Computed values

An O atom (bonded to 1 In, 1 Ga and 1 Zn; to 1 In, 1 Ga and 2 Zn without the defect; 2.51 Å from the defect) at an O vacancy (charge 0; the missing O was bonded to 3 In and 1 Ga; nearest metals In at 1.5 Å, In at 2.1 Å, Ga at 2.5 Å, In at 2.8 Å and Ga at 3.5 Å) in amorphous InGaZnO4 (a-InGaZnO4) was studied in r2SCAN (remark: not checked against measurements; a learned potential made the glass; with the core hole its sign may differ), where its O 1s binding energy shift in the initial-state approximation, relative to the O mean in the pristine film equals 0.02 eV and its initial-state O 1s core-level shift (CLS) from the same atom's binding energy in the pristine structure equals 0.23 eV.